First-principles data

* CaSn2O5 (C2/c, No. 15): GLLB-SC computed electronic band gap 4.05 eV